At the RPBE//rev-vdW-DF2 level, the surface reaction SiH3OCH3_ads → CH3O_ads + SiH3_ads on NbSi2(10-12), Si termination (remark: the barrier may be too low, as DFT didn't follow the whole path) shows an intrinsic activation energy of the surface step, from the adsorbed reactant of 0.26 eV and a transition-state energy referenced to the vapor-phase reactant of 0.00 eV.
At the r2SCAN meta-GGA level, the (100) surface of hafnium nitride (HfN) (space group Fm-3m, no. 225) (15.8 Å thick slab, relaxed (1×1) surface cell, cleaved between planes 2.26 Å apart, both surfaces terminated by Hf and N, Hf atom 0.19 Å below the topmost atom) shows a z − z_bulk (z along the outward surface normal) of -0.12 Å, an in-plane displacement from the bulk position of 0.00 Å, a QTAIM atomic charge of 2.00 e and a nearest Hf–N separation of 2.128 Å.
At the optB88-vdW//rev-vdW-DF2 level, adsorbed Al(CH3CH(CH2)CH3)2I on the Al-terminated (110) surface of γ-TiAl (remark: the same calculation in rev-vdW-DF2 missed its lab check; some starts fell apart, so it may be short-lived) shows a ΔE_ads (negative for stable adsorption) of -1.58 eV and a ΔE_f [Al(s), CH4(g), HI(g), H2(g) reference] of 2.30 eV.
According to PBEsol at r2SCAN's lattice, Ga on Al's site next to interstitial H in alpha-Al2O3 (space group R-3c) (charge +1, C1 symmetry, local vibrational mode: the 2nd highest of 3, a bend or wag of H across its bond to O) has a harmonic vibrational frequency of 1269 cm⁻¹.
At the r2SCAN meta-GGA level, GaAs (space group F-43m) (in tension along [211], other stresses relaxed) shows a d(Ga–As) of the most stretched bond at tensile strain ε = 12.5% of 2.658 Å, a d(Ga–As) of the most stretched bond at tensile strain ε = 15% of 2.719 Å, a d(Ga–As) of the most stretched bond at tensile strain ε = 17.5% of 2.798 Å, a d(Ga–As) of the most stretched bond at tensile strain ε = 20% of 2.886 Å and a d(Ga–As) of the most stretched bond at tensile strain ε = 22.5% of 3.032 Å.
At the ωB97M-V//ωB97X-D3(BJ) level, the gas-phase dissociative ionization e⁻ + Ru(EtCp)(dmpd) → Ru(EtCp)⁺ + dmpd + 2 e⁻ (dmpd: 2,4-dimethylpentadienyl) (remark: not checked against measurements) shows a thermodynamic energy threshold E_thr at 0 K of 10.68 eV.
At the rev-vdW-DF2 level, Mo(CH2CHCHCH2)2(CH2CHCHCH) adsorbed on Mo(110) shows an adsorbate net charge from Bader charge analysis of -3.25 e, a change in work function due to adsorption of one adsorbate per 1.75 nm² of -0.92 eV and a harmonic ν_max of the adsorbate of 3054 cm⁻¹.
According to r2SCAN meta-GGA, an O atom (bonded to 3 In and 1 Zn; 2.68 Å from the defect) at an O vacancy holding two H (charge 0; as two H on metals; the missing O was bonded to 4 In and 1 Zn; nearest metals Zn at 1.7 Å, In at 2.4 Å, In at 2.6 Å, In at 2.7 Å and In at 2.7 Å) in amorphous In-Zn-O with In:Zn = 5:1 (remark: not checked against measurements; a learned potential made the glass; with the core hole its sign may differ) has an O 1s BE shift (initial state only) vs. mean O BE of the defect-free film of 0.18 eV and a defect-induced initial-state shift in the O 1s binding energy of the same atom of 0.28 eV.